Simulation summary

Formula, Space group, Method, Remark, Bulk modulus [GPa], observed
cubic ordered CdSe0.75S0.25, "P-43m, cubic", PBE+D4, -, 51, -
monoclinic ordered Ta0.75Nb0.25N, "Pm, monoclinic", MACE-MPA-0 (machine-learned potential), -, 229, -
rhombohedral Cs2Al2SO3, "R-3m, rhombohedral", PBE, -, 65, -
HfNb2Mo3N6, P-62m, PET-OMat-S (machine-learned potential), -, 322, -
monoclinic BaSr2Ca3Hg4, "Pm, monoclinic", MACE-MPA-0 (machine-learned potential), -, 25, -
CsK3Cl4, Pm-3m, PBE, -, 15, -
InGa5P3Sb3, Cm, SevenNet-l3i5 (machine-learned potential), -, 52, -
rhombohedral NaLiTaNbO6, "R3, rhombohedral", SevenNet-0 (machine-learned potential), -, 97, -
ferroelectric lithium metaniobate, -, MACE-MPA-0+D3(BJ) (machine-learned potential), -, 103, "bulk modulus 114.9 GPa (trigonal, single crystal, 293 K, Hill average of single-crystal constants, adiabatic, resonance)"
Ga3Al3AsP5, Cm, GFN1-xTB (tight binding), -, 63, -
orthorhombic MnFeNi2, "Pmmm, orthorhombic", MACE-MPA-0 (machine-learned potential), doubtful: it relaxed to a cell whose proportions differ from the given one's by over 8%, 153, -
monoclinic ordered AlP0.5As0.5, "Pm, monoclinic", GFN1-xTB (tight binding), -, 69, -
triclinic SrCaMg2O8, "P-1, triclinic", PBEsol, -, 109, -
V2AlGaO6, R3, SevenNet-0 (machine-learned potential), -, 191, -
monoclinic In2Ga3AlN6, "Cm, monoclinic", SevenNet-l3i5 (machine-learned potential), -, 157, -
orthorhombic SnPb5Cd2Se2Te6, "Fmmm, orthorhombic", MACE-MPA-0 (machine-learned potential), -, 41, -